DFT results

* Hf<sub>2</sub>Si<sub>2</sub>O<sub>5</sub>N<sub>2</sub> glass, reaction Si-N + H2 → Si-H + H-N of one molecule with one Si-N bond, at one 1.68 Å bond picked as typical, with the attacked Si bonded to 2 O and 2 N, and the leaving N to 2 Si and 1 Hf at angles of 126° and 134° to the bond, with the molecule beside it, before it reacts: r2SCAN+rVV10 (remark: a learned potential made the glass) net Bader charge of the silicon atom under attack 3.17 e, net atomic charge of the leaving N from Bader analysis -2.18 e, q<sub>Bader</sub>(attacking H of the molecule) -0.01 e, QTAIM charge of the transferred H atom -0.01 e
* amorphous SiOCN with 11 at.% H (Si<sub>40</sub>O<sub>40</sub>N<sub>18</sub>C<sub>10</sub>H<sub>14</sub> model), reaction Si-C + HCl → Si-Cl + H-C of one molecule with one Si-C bond, at one 2.02 Å bond picked as typical, with the attacked Si bonded to 2 O and 2 C, and the leaving C to 4 Si at angles of 100°, 110° and 122° to the bond, at the transition state: r2SCAN+rVV10 (remark: the glass is a bond-switching model; other bonds change too; the highest of 2 saddles) net Bader charge of the silicon atom under attack 3.10 e, net atomic charge of the leaving C from Bader analysis -2.74 e, net Bader charge on the reacting molecule's Cl -0.76 e, QTAIM charge of the transferred H atom 0.64 e
* hydrogenated amorphous silicon, with 10% H (modelled as H12Si108), reaction Si-H + HCl → Si-Cl + H2 of one molecule with one Si-H bond, at one 1.5 Å bond picked as typical, with the attacked Si bonded to H at 1.50, Si at 2.33, Si at 2.35 and Si at 2.48 Å, and the leaving H to 1 Si, at the transition state: r2SCAN+rVV10 (remark: a learned potential made the glass) net Bader charge of the silicon atom under attack 0.12 e, net atomic charge of the leaving H from Bader analysis -0.23 e, net Bader charge on the reacting molecule's Cl -0.66 e, QTAIM charge of the transferred H atom 0.13 e
* La<sub>2</sub>Si<sub>2</sub>O<sub>7</sub> glass, reaction Si-O + HF → Si-F + H-O of one molecule with one Si-O bond, at one 1.63 Å bond picked for a low transition state, with the attacked Si bonded to 4 O, and the leaving O to 1 Si and 2 La at angles of 94° and 133° to the bond, before the molecule comes: r2SCAN+rVV10 (remark: a learned potential made the glass) net Bader charge of the silicon atom under attack 3.22 e, net atomic charge of the leaving O from Bader analysis -1.54 e
* HfSiO<sub>4</sub> glass, reaction Si-O + NH3 → Si-NH2 + H-O of one molecule with one Si-O bond, at one 1.62 Å bond picked as typical, with the attacked Si bonded to 4 O, and the leaving O to 2 Si at an angle of 138° to the bond, before the molecule comes: r2SCAN+rVV10 (remark: a learned potential made the glass) net Bader charge of the silicon atom under attack 3.26 e, net atomic charge of the leaving O from Bader analysis -1.63 e
* amorphous Si-O-C network in which 9% of the atoms are C and none are H (model stoichiometry Si<sub>42</sub>C<sub>10</sub>O<sub>64</sub>), reaction Si-C + HBr → Si-Br + H-C of one molecule with one Si-C bond, at one 1.97 Å bond picked for a low product, with the attacked Si bonded to 3 O and 1 C, and the leaving C to 4 Si at angles of 100°, 110° and 111° to the bond, before the molecule comes: r2SCAN+rVV10 (remark: the glass is a bond-switching model) net Bader charge of the silicon atom under attack 3.12 e, net atomic charge of the leaving C from Bader analysis -2.72 e
* Zn<sub>2</sub>SiO<sub>4</sub> glass, reaction Si-O + NH3 → Si-NH2 + H-O of one molecule with one Si-O bond, at one 1.65 Å bond picked for a low product, with the attacked Si bonded to 4 O, and the leaving O to 1 Si and 2 Zn at angles of 119° and 123° to the bond, with the molecule beside it, before it reacts: r2SCAN+rVV10 (remark: a learned potential made the glass; other bonds change too) net Bader charge of the silicon atom under attack 3.22 e, net atomic charge of the leaving O from Bader analysis -1.50 e, net Bader charge on the reacting molecule's N -1.31 e, QTAIM charge of the transferred H atom 0.50 e
* amorphous Y2Si2O7, reaction Si-O + HF → Si-F + H-O of one molecule with one Si-O bond, at one 1.58 Å bond picked for a low transition state, with the attacked Si bonded to 4 O, and the leaving O to 1 Si and 2 Y at angles of 99° and 158° to the bond, before the molecule comes: r2SCAN+rVV10 (remark: a learned potential made the glass) net Bader charge of the silicon atom under attack 3.20 e, net atomic charge of the leaving O from Bader analysis -1.56 e
* amorphous hydrogenated silicon carbide (a-SiC:H) containing 42 at.% hydrogen (Si<sub>40</sub>C<sub>44</sub>H<sub>60</sub> model), reaction Si-CH3 + CH3OH → Si-OCH3 + CH4 of one molecule with one Si-CH3 bond, at one 1.88 Å bond picked as typical, with the attacked Si bonded to 4 C, and the leaving C to 3 H and 1 Si at angles of 106°, 108° and 120° to the bond, in the product: r2SCAN+rVV10 (remark: the glass is a bond-switching model) net Bader charge of the silicon atom under attack 2.92 e, net Bader charge on the reacting molecule's O -1.40 e
* hydrogenated amorphous silicon carbonitride (SiCN:H) with 21% H (modelled as Si46N32C26H28), reaction Si-H + H2 → Si-H + H2 of one molecule with one Si-H bond, at one 1.49 Å bond picked as typical, with the attacked Si bonded to 1 H, 2 N and 1 C, and the leaving H to 1 Si, at the transition state: r2SCAN+rVV10 (remark: the glass is a bond-switching model; other bonds change too) net Bader charge of the silicon atom under attack 2.97 e, net atomic charge of the leaving H from Bader analysis -0.35 e, q<sub>Bader</sub>(attacking H of the molecule) -0.49 e, QTAIM charge of the transferred H atom 0.07 e